DFT results

| crystal | symmetry | case | theory | remark | result |
|---|---|---|---|---|---|
| Al impurity at the bcc Mo Σ5 (310)[001] symmetric tilt GB | - | substitutional (Mo replaced), solute loading 3.19 atoms per nm² | r²SCAN | - | shortest Al-Mo distance 2.56 Å; Bader charge of the Al solute 1.12 e; expansion normal to the boundary, relative to the clean one -0.02 Å |
| the reaction Ir(CH2CHCHCH2)(Cp)* + O* → Ir(cyclo[CCHCHCHCH])(CH2CHCHCH2)* + OH* on Ir(211) | - | - | rev-vdW-DF2 | the barrier may be far too high, as the path may not begin at the reactant's lowest pose | C-H distance in the transition state (breaking bond) 1.35 Å; H-O distance in the transition state (forming bond) 1.25 Å; magnitude of the transition state's imaginary frequency (rigid slab) 1393 cm-1; net Bader charge on the adsorbate in the transition state -0.56 e; zero-point correction to the forward barrier -0.08 eV |
| freestanding (010)-oriented ZrO2 thin film 6 cation layers thick, cut from the ferroelectric orthorhombic Pca2_1 phase | - | polar axis along c, 2 O replaced by NH on each surface per 27 Å² cell | r²SCAN+rVV10 | not checked against measurements | mean bond length of N bound to 4 cations (inside the film) 2.11 Å; mean Bader charge of N bound to 4 cations (inside the film) -1.64 e |
| NbB2 | P6/mmm | copper diffusion by exchange with a vacancy, substitutional on the Nb site, paired with V_Nb | r²SCAN | - | Bader charge of Cu (in the lowest state) 0.32 e; magnetic moment of Cu (in the lowest state) 0.0 μB; relaxation volume (in the lowest state) -4.2 Å³; shortest Cu-B distance (in the lowest state) 2.02 Å |
| Ce-substituted ZrO2 with the tetragonal P42/nmc structure and an Ce cation fraction of 6.25% | - | epitaxial constraint: polar phase (001), biaxial strain 0%, orientation of lowest energy for this phase, 1 SQS, Zr30Ce2O64 | HSE06 on r²SCAN+rVV10 geometries | the same calculation in r2SCAN+rVV10 missed its lab check | energy relative to the polar Pca21 film 27.8 meV per formula unit |
| amorphous indium gallium zinc oxide with an atomic ratio of In:Ga:Zn = 3:1:1 | - | O atom (bonded to 3 In; 2.88 Å from the defect) at interstitial H (charge +1; as a hydroxyl; nearest metals Zn at 2.4 Å, In at 2.6 Å, Ga at 2.7 Å, In at 3.1 Å and In at 3.1 Å) | r²SCAN | such values missed their lab check; a learned potential made the glass | quadrupole coupling C_Q of ¹⁷O 4.83 MHz; field-gradient asymmetry η 0.72 |
| amorphous In-Ga-Zn oxide (In:Ga:Zn = 1:1:4) | - | Zn atom (neighbours O at 1.93, 1.98 and 2.02 Å; nearest metal Zn at 2.93 Å; 1.89 Å from the defect) with the most spin in its sphere at an O vacancy (charge +1; the missing O was bonded to 4 Zn; nearest metals Zn at 1.9 Å, Zn at 1.9 Å, Zn at 2.7 Å, Zn at 2.7 Å and Zn at 3.4 Å) | LAK on r²SCAN geometries | not checked against measurements; a learned potential made the glass; it may ionize in a larger cell; the isotropic part lacks core polarization; this form is never the stable one in HSE06 | isotropic ⁶⁷Zn hyperfine coupling 393 MHz; principal ⁶⁷Zn hyperfine value (smallest in size) 382 MHz; principal ⁶⁷Zn hyperfine value (middle in size) 383 MHz; principal ⁶⁷Zn hyperfine value (largest in size) 416 MHz |
| the reaction CH3CCH3* → CH3CCH2* + H* on Si-terminated C54-TiSi2(111) | - | - | RPBE//rev-vdW-DF2 | - | activation barrier from the adsorbed reactant 0.54 eV |
| amorphous InGaZnO4 cooled from the melt at 270 K/ps | - | O atom (bonded to 2 In and 1 Ga; 3.09 Å from the defect) at an O vacancy (charge +2; the missing O was bonded to 2 In and 2 Zn; nearest metals In at 2.2 Å, In at 2.4 Å, Zn at 2.7 Å, Zn at 2.9 Å and Zn at 3.1 Å) | LAK on r²SCAN geometries | such values missed their lab check; a learned potential made the glass | quadrupole coupling C_Q of ¹⁷O 5.11 MHz |
| Al2Ca | Fd-3m | Ca vacancy | GGA-PBEsol | the same calculation in r2SCAN missed its lab check on diffusion in compounds | effective formation energy (stoichiometric crystal at 300 °C) 1.68 eV |
| HfCl4 adsorbate on a clean TaC(100) substrate | - | coverage 0.78 × 10¹⁴ cm⁻², molecular state | vdW-DF2 | - | shortest bond from adsorbate Hf to surface C 2.10 Å |
| a single Cu adatom on one layer of pseudomorphic Mo on Ru(0001) | - | - | transition-state theory on RPBE with r²SCAN+rVV10's prefactor | not checked against measurements; the added element's arrangement is assumed; only a scale, as the barrier is under 3 kT | rate per path of hopping in the easiest direction (100 °C) 1.6e+11 s⁻¹; rate per path of hopping in the easiest direction (250 °C) 3.2e+11 s⁻¹; rate per path of hopping in the easiest direction (400 °C) 4.7e+11 s⁻¹ |
| NH2⁺ formation by elimination of neutral GaCl2 from gas-phase GaCl2(NH2)⁺ | - | - | ωB97M-V//ωB97X-D3(BJ) | not checked against measurements | dissociation energy at 0 K 4.96 eV |
| RuAl(110) (clean surface) | - | Cl atom (bonded to Si) of intact adsorbed SiMeCl3, adsorbed at an areal density of 1.00/nm² | r²SCAN+rVV10 | at best metastable, as a reacted form is lower | bond length Cl-Si 2.04 Å; height above the adsorbate-free surface's top heavy atom 5.5 Å |
| W(110) with 0.9 Br per nm² on its terrace | - | etch step *WBr3 + *Br → WBr4(g) (the W is an adatom, and takes Br from the terrace), 1.13 nm² cell | rev-vdW-DF2//r²SCAN+rVV10 | not checked against measurements; the initial surface has a lower form | reaction energy (to the adsorbed product in its lowest form found) 0.25 eV |
| diamond cubic Si | Fd-3m | boron on a lattice site, q = -1, defect density 1×10²⁰ cm⁻³, without phonon-carrier scattering | PBEsol (partly with r²SCAN force constants) + T-matrix and Boltzmann transport | the same calculation in r2SCAN missed its lab check on dopants that give free carriers | mean phonon-defect scattering rate (1 THz) 0.020 ns⁻¹; mean phonon-defect scattering rate (1.5 THz) 0.11 ns⁻¹; mean phonon-defect scattering rate (2 THz) 0.42 ns⁻¹; mean phonon-defect scattering rate (3 THz) 6.0 ns⁻¹; mean phonon-defect scattering rate (4 THz) 39 ns⁻¹; mean phonon-defect scattering rate (6 THz) 99 ns⁻¹ |
| fcc Rh Σ5 (210)[001] symmetric tilt grain boundary with Mg segregant | - | substitutional (Rh replaced), solute loading 1.24 atoms per nm² | r²SCAN + Landauer transport | this method missed its lab check on pure metals' clean boundaries; may not be converged | specific resistance added to the clean boundary's 0.065 fΩ m²; specific resistance 0.373 fΩ m²; mean electron reflection probability 46.8 %; Landauer conductance per area 1.254 ×10¹⁵ S/m² |
| non-crystalline Si3N4 with 4.3 surface NH2 and 4.3 surface NH per square nanometer | - | tetraisopropoxohafnium adsorbed on a full inhibitor layer of acetic acid (bound by AcOH + NH2* → C2H3O2* + NH3; 4.3 per nm²), less one molecule per cell,, A = 1.16 nm² per cell | transition-state theory on HSE06-D3(BJ)//r²SCAN+rVV10 | not checked against measurements; crowded by its periodic images; one patch of a glass that a learned potential made; the slab has a lower form; with estimated vibrations | Arrhenius activation energy of molecular desorption (250 °C) 1.26 eV; log10 of the rate constant of molecular desorption in s⁻¹ (150 °C) 8.2; log10 of the rate constant of molecular desorption in s⁻¹ (250 °C) 11.1; log10 of the rate constant of molecular desorption in s⁻¹ (350 °C) 13.1 |
| gas-phase dissociative ionization e⁻ + GaMe(NCO) → GaMe⁺ + NCO + 2 e⁻ | - | - | CCSD(T)//ωB97X-D3(BJ) | not checked against measurements | thermochemical threshold energy at 0 K 10.76 eV |
| Si–Ge bond cleavage in Si(GeH3)2F-GeH3 (a cluster model of SiGe) by F⁻ in aqueous solution | - | with 3 extra explicit water molecules and 1 M etchant, via an associative route other than the lowest route identified | ωB97M-V/SMD//B3LYP-D4 | this method missed its lab check; rough, as a constrained structure stands in for a saddle; ωB97M-V's barriers for Ge and SiGe are far above those from measured etch rates | Gibbs energy barrier at 25 °C (largest rise from the reactants or any minimum reached first) 55.8 kJ/mol |
| [Au(H2O)4]³⁺(aq) + C6H5N3(aq) ⇌ [Au(C6H5N3)(H2O)3]³⁺(aq) + H2O | - | ligand, in any protonation state: benzotriazole | ωB97M-V/C-PCM//B3LYP-D4 with no outer waters | the same calculation in ωB97M-V/SMD missed its lab check | log10 of the binding constant at 25 °C 16.6 |
| CH3N(CH2)CH3(ads) → CH3N(CH)CH3(ads) + H(ads) on the Cu(111) surface | - | - | optB88-vdW//rev-vdW-DF2 | the same calculation in rev-vdW-DF2 missed its lab check | activation barrier from the adsorbed reactant 1.16 eV |
| otherwise H-covered Si(001)-2×1 | - | reaction AsH3(g) → AsH2* + H* (dissociative adsorption) at the two atoms of one dimer (bare Ge and bare Ge), 2.36 nm² cell | transition-state theory on ωB97M-V//r²SCAN+rVV10 | r2SCAN+rVV10 missed its lab check on barriers | log10 of the rate of crossing the barrier in s⁻¹ (from the gas at 1 Torr, per free site, 400 °C) 1.5; log10 of the rate of crossing the barrier in s⁻¹ (from the gas at 1 Torr, per free site, 600 °C) 1.8; log10 of the rate of crossing the barrier in s⁻¹ (from the gas at 1 Torr, per free site, 800 °C) 2.0; log10 of the rate of crossing the barrier in s⁻¹ (from the gas at 1 Torr, per free site, 1000 °C) 2.1; log10 of the rate constant of crossing the barrier in s⁻¹ (from the adsorbed state, 400 °C) 6.1; log10 of the rate constant of crossing the barrier in s⁻¹ (from the adsorbed state, 600 °C) 7.5 |
| Ti2AlC | P63/mmc | oxygen interstitial migration, direction of highest diffusivity, in the (001) plane, exposed to O2 at 1 bar, treated as a dilute solid solution with no compound precipitation | PBEsol + harmonic transition-state theory on rescaled r²SCAN geometries and vibrations | not checked against measurements; one saddle of the network is mostly a move of host atoms, with an assumed prefactor; reaching this path from the most stable site may cost more; beyond the dilute limit, so only a formal value | log10 of the permeability in atoms/(m s) (100 °C) 52.9; log10 of the permeability in atoms/(m s) (400 °C) 37.2; log10 of the permeability in atoms/(m s) (800 °C) 30.1 |